Calculated properties

PBEsol+DMFT predicts that the Te(Ni) defect in La1 Ni1 O3 [R-3c] (x_Te = 7.14%) has a largest long-lived d-shell local moment in the paramagnetic state of 1.415 μB and an instantaneous d-shell moment (maximum over sites) of 1.663 μB.
r²SCAN gives Al1 As4 In4 P1 [I-4m2] a direction-averaged hole mass mh (harmonic mean) of 0.115 m₀.
GGA-PBEsol gives the (001) surface of LiRuO3 [P21/m] (7.1 Å film) a vacuum work function of 5.7 eV.
r2SCAN+rVV10 gives the Ga(Nb) defect (3-fold site) in hexagonal perovskite Ba5Nb4O15 (1 in every 4 substituted) (remark: doubtful: it includes the strain energy of another functional's geometry) a ΔE_sub of 7.4 eV.
r²SCAN gives CaNiSnGe2 [Fmm2] a cell length a of 6.277 Å, a b lattice parameter of 6.286 Å, a c of 10.16 Å, a mass density of 6.013 g/cc, an average nearest-neighbor distance of 2.573 Å and a Ca–neighbour distance averaged over the 17 closest atoms of 3.388 Å.
TASK gives the Sb(S) defect (site 2 of 3) in ordered GaTe0.625S0.375 [P3m1] (1 in every 9 substituted) (remark: doubtful) a total magnetic moment per cell of 0.125 μB and a highest spin moment of any atom of 0.033 μB.
r²SCAN predicts that the V(Sn)^{0} defect in Fe1 Ru1 Sn1 Zr1 [F-43m] (32-atom cell, μi = μi(pure element)) (remark: doubtful: the cells may be in different spin or electronic states, so their differences needn't come from the stated change) has a defect formation enthalpy ΔHf of 5.4 eV.
rev-vdW-DF2 gives a (110)-oriented slab of Al1 Hf1 (~12 Å thick, outermost Hf replaced by Ti) a vacuum work function of 3.7 eV.
HISS gives the (11-20) facet of Al1 In2 N3 [P-3m1] (9.4 Å thick layer) a theoretical VBM–CBM gap of 0.7 eV.
BEEF-vdW gives the (11-20) facet of Ag1 Pt1 Ru2 [R3m] (8.1 Å thick layer) a theoretical VBM–CBM gap of 0.0 eV.
HSE06@PBE predicts that a sheet of BiSbS2I2 [Pmn21] (2 layers) has a conduction band minimum below the vacuum level of 3.8 eV.
PET-OMat-S (machine-learned potential) gives Ba2Sr2SnS5 [Cm] a frequency of the highest optical mode at Γ in the computed cell of 219.6 1/cm.
HSE gives the (11-20) facet of Co1 Ni3 [P-6m2] (7.4 Å thick layer) (remark: doubtful: the cells may be in different spin or electronic states, so their differences needn't come from the stated change) a vacuum work function of 4.3 eV.
GGA-PBEsol gives the Ge(Ga) defect in Ga1 Ir1 V6 [Pm-3] (1 in every 4 substituted) a ΔE_sub of -0.5 eV.
HSE gives Ta1 V2 W3 [P4/mmm] a near-Fermi-level density of states (DOS, window half-width ≈ 0.2 eV) of 0.694 states/eV per atom.
optB88-vdW gives 1T-tungsten diselenide a near-Fermi-level density of states (DOS, window half-width ≈ 0.4 eV) of 0.481 states/eV per atom.
HSE gives the (10-10) facet of N1 Ta1 W1 [P31m] (4.5 Å thick layer) a theoretical VBM–CBM gap of 0.0 eV.
r2SCAN+SOC gives the (110) facet of Ge1 Si5 W3 [I4mm] (9.1 Å thick layer) (remark: doubtful: it includes the strain energy of another functional's geometry) a specific surface energy of 2.2 J m⁻².
r2SCAN+D3(BJ) predicts that Ag1 Cu1 I6 Rh1 [R3] has a theoretical VBM–CBM gap of 0.0 eV.
HSE gives the (100) facet of Fr2 I4 Sn1 [I4/mmm] (6.1 Å thick layer) a specific surface energy of 0.0 J m⁻².
GGA-PBEsol gives a neutral Rh vacancy in MgLaRh4 [F-43m] (24-atom cell, from the pure elements) a defect formation enthalpy ΔHf of 1.5 eV.
r2SCAN+SOC gives Hf1 In6 Ti5 [Immm] an atomic volume of 19 Å³/atom.
HSE gives N3 P1 Sn2 [P2_1] a theoretical VBM–CBM gap of 0.5 eV.
AM05 predicts that Ca3 Mg4 [P6_3/m] has a near-Fermi-level density of states (DOS, window half-width ≈ 0.4 eV) of 0.771 states/eV per atom.